compound  system  theory  remark  result
H2O adsorbed on α-cristobalite SiO2(101) with 4.9 Si-CH3 per nm²  coverage 0.61 per nm², intact  RPA+rSE@PBEsol//r2SCAN+rVV10  not checked against measurements  adsorption energy, negative when adsorption is favourable -0.38 eV
SiMe3(NMe2) adsorbed on bare α-Al2O3(0001)  coverage 0.73 per nm², intact  rev-vdW-DF2//r2SCAN+rVV10  not checked against measurements  adsorption energy, negative when adsorption is favourable -2.15 eV
SO2 adsorbed on the hydroxylated monoclinic HfO2 (-111) surface (2.3 terminal OH/nm² and 2.3 bridging OH/nm²)  adsorbed without dissociation, 0.76/nm²  r2SCAN+rVV10  not checked against measurements  adsorption energy, negative when adsorption is favourable -1.72 eV
MeCHO adsorbed on hydroxylated monoclinic ZrO2(-111), with 4.5 bridging OH per nm²  adsorbed without dissociation, 0.75/nm²  HSE06-D3//r2SCAN+rVV10  not checked against measurements; a bond of the surface opens  adsorption energy, negative when adsorption is favourable -1.41 eV
dicobalt hexacarbonyl tert-butylacetylene adsorbed on β-Si3N4(0001) with 6.0 NH2 and 6.0 NH per nm²  adsorbed without dissociation, 0.67/nm²  r2SCAN+rVV10  not checked against measurements  adsorption energy, negative when adsorption is favourable -0.89 eV
hexafluorobutadiene adsorbed on Si(111), with one CH3 on each top Si atom  coverage 0.87 per nm², intact  rev-vdW-DF2//r2SCAN+rVV10  not checked against measurements  adsorption energy, negative when adsorption is favourable -0.29 eV
Al(acac)(CH3)2 adsorbed on Ru(10-15)  acac: acetylacetonate  r2SCAN+rVV10//rev-vdW-DF2  the same calculation in rev-vdW-DF2 missed its lab check; some starts fell apart, so it may be short-lived  surface binding energy of the adsorbate, E_b (negative if bound) -3.50 eV; formation energy relative to Al(s), CH4(g), H2O(g) and H2(g) 1.87 eV
Ni/Si-terminated NiSi(111) with adsorbed CH3N(CH3)CH2CHNCH3  -  rev-vdW-DF2  this method missed its lab check  surface binding energy of the adsorbate, E_b (negative if bound) -2.77 eV; E_f [CH4(g)/NH3(g)/H2(g) reference] 3.23 eV